First-principles data

We ran PBEsol on titanium monocarbide [Fm3̄m, #225] (at the lattice parameters of ZrC) and found that its average nearest-neighbor distance is 2.334 Å and its mean Ti-site bond distance (CN = 6) is 2.334 Å.